First-principles data

Formula  System  Functional  Remark  Result
fluorine at the coincidence-lattice interface of rhodium (111) with the nitrogen-terminated (0001) face of WC-type TaN  one impurity atom per 1.00 nm², near-coincidence match of 16:13 surface cells, in-plane rotation 13.9°, misfit accommodated by straining TaN 1.5% and 1.5%  RPBE  the same calculation in r2SCAN missed its lab check; an idealized interface, with no sites tried inside the TaN; the fracture surfaces are metastable  Rice-Wang change in the work of separation per solute atom (negative if embrittling) (solute on the Rh fracture surface) -1.81 eV
Ti-site W at the (131) twin boundary in the C54 phase of TiSi$_{2}$  solute coverage of one atom per 0.73 nm², a < b < c setting  RPBE  not checked against measurements  Rice-Wang change in the work of separation per solute atom (negative if embrittling) (solute left where the cleavage finds it) 0.54 eV
Sn_Al at the Σ3 (112)[1$\bar{1}$0] STGB in CsCl-type RuAl  one impurity atom per 0.87 nm²  RPBE  not checked against measurements  Rice-Wang change in the work of separation per solute atom (negative if embrittling) (solute at its most stable site on either fracture surface) -1.39 eV
Hf-doped Cu(111)/bcc Ta(110) coincidence interface  1 solute per 0.78 nm², 14:10 surface unit cell match, twist angle 10.2°, Ta strain 3.1% and -2.7%  RPBE  the same calculation in r2SCAN missed its lab check; an idealized interface, with no sites tried inside the Ta; the conductor would break within itself first  Rice-Wang change in the work of separation per solute atom (negative if embrittling) (solute on the Ta fracture surface) 1.07 eV
MnP-type NiSi with Cu substituted on Si sites at the (101) twin boundary  one impurity atom per 1.01 nm²  RPBE  not checked against measurements; the fracture surfaces are metastable  Rice-Wang change in the work of separation per solute atom (negative if embrittling) (solute at its most stable site on either fracture surface) -0.30 eV
W solute atom at the Σ9 (114) symmetric tilt grain boundary about the [1$\bar{1}$0] axis in body-centred cubic Mo  one impurity atom per 0.84 nm²  r2SCAN  only its sign was checked against measurements  Rice-Wang change in the work of separation per solute atom (negative if embrittling) (solute at its most stable site on either fracture surface) -0.03 eV; change in the work of separation per area (solute at its most stable site on either fracture surface) -0.01 J/m²
Cl substituting for Mo at the coincidence interface of tetragonal MoSi2(110) with β-Si3N4(0001)  one impurity atom per 0.53 nm², near-coincidence match of 3:1 surface cells, in-plane rotation 29.9°, misfit accommodated by straining Si$_{3}$N$_{4}$ 3.1% and 2.8%  r2SCAN  this method missed its lab check; an idealized interface, with no sites tried inside the Si3N4; the fracture surfaces are metastable  Rice-Wang change in the work of separation per solute atom (negative if embrittling) (solute on the MoSi2 fracture surface) -0.96 eV; change in the work of separation per area (solute on the MoSi2 fracture surface) -0.29 J/m²
Al solute at the Σ13 (31$\bar{4}$0)/[0001] symmetrical tilt grain boundary of hcp Ru  one impurity atom per 0.83 nm²  RPBE  only its sign in r2SCAN was checked against measurements; the host has moments that may be an artifact  Rice-Wang change in the work of separation per solute atom (negative if embrittling) (solute left where the cleavage finds it) -0.20 eV
Si_Al at the Σ5 (310)[001] STGB of CsCl-type IrAl  one impurity atom per 0.85 nm²  PBEsol  not checked against measurements  Rice-Wang change in the work of separation per solute atom (negative if embrittling) (solute at its most stable site on either fracture surface) -0.55 eV
boron substituted for silicon at the coincidence interface between silicon-terminated CoSi$_{2}$(111) and nitrogen-terminated WC-structured TaN(0001)  one impurity atom per 0.86 nm², near-coincidence match of 7:12 surface cells, in-plane rotation 10.9°, misfit accommodated by straining TaN -2.2% and -2.2%  PBEsol  the same calculation in r2SCAN missed its lab check; an idealized interface, with no sites tried inside the TaN; a lower structure may exist; the clean interface may be only metastable; the conductor would break within itself first; the fracture surfaces are metastable  Rice-Wang change in the work of separation per solute atom (negative if embrittling) (solute on the CoSi2 fracture surface) 0.44 eV
interstitial C at the Σ11 (113)[1-10] symmetric tilt grain boundary in fluorite CoSi2  one solute atom per 0.94 nm²  RPBE  not checked against measurements; the fracture surfaces are metastable  Rice-Wang change in the work of separation per solute atom (negative if embrittling) (solute at its most stable site on either fracture surface) -0.53 eV
B at the coincidence interface of Rh(111) with Si-terminated 3C-SiC(111)  one solute atom per 0.75 nm², matched at 4:3 surface cells, rotated by 30°, SiC strained by 0.7% and 0.7%  RPBE  the same calculation in r2SCAN missed its lab check; an idealized interface, with no sites tried inside the SiC; a lower, rearranged form isn't counted; the conductor would break within itself first  Rice-Wang change in the work of separation per solute atom (negative if embrittling) (solute on the Rh fracture surface) 0.04 eV
P at the Σ5 (210)[001] symmetric tilt grain boundary in fcc Ir  one solute atom per 0.83 nm²  RPBE  only its sign in r2SCAN was checked against measurements; the fracture surfaces are metastable  Rice-Wang change in the work of separation per solute atom (negative if embrittling) (solute left where the cleavage finds it) -1.40 eV
Sb on the Si site at the coincidence interface between tetragonal WSi$_{2}$(110) and Ti-terminated TiN(111)  one impurity atom per 0.71 nm², near-coincidence match of 4:9 surface cells, in-plane rotation 0.2°, misfit accommodated by straining TiN 1.2% and 0.4%  PBEsol  the same calculation in r2SCAN missed its lab check; an idealized interface, with no sites tried inside the TiN; the conductor would break within itself first  Rice-Wang change in the work of separation per solute atom (negative if embrittling) (solute on the TiN fracture surface) -2.10 eV
grain-boundary Co in bcc Nb, S3 (111)[1$\bar{1}$0] symmetric tilt boundary  one impurity atom per 0.76 nm²  RPBE  only its sign in r2SCAN was checked against measurements; a lower structure of the clean boundary exists  Rice-Wang change in the work of separation per solute atom (negative if embrittling) (solute at its most stable site on either fracture surface) 0.51 eV
B at the coincidence interface of Cu(111) with β-Si3N4(0001)  one solute atom per 0.50 nm², matched at 9:1 surface cells, rotated by 0°, Si3N4 strained by -0.3% and -0.3%  r2SCAN  this method missed its lab check; an idealized interface, with no sites tried inside the Si3N4; the fracture surfaces are metastable; may not be fully relaxed; the conductor would break within itself first  Rice-Wang change in the work of separation per solute atom (negative if embrittling) (solute on the Cu fracture surface) 0.02 eV; change in the work of separation per area (solute on the Cu fracture surface) 0.01 J/m²